Computed values

Calculations on the (20-21) surface of Y3Pd2In3 (space group P-62m) with DFT (r2SCAN) yield a surface energy of 1.11 J m⁻².
With DFT (r2SCAN), we obtain for FeHf16O48Zn15 (space group P1, no. 1) a mass per unit volume of 8.24 g/cm^3, an energy relative to competing phases of 72 meV per atom and a cohesive energy (E_coh) of 6.17 eV/atom.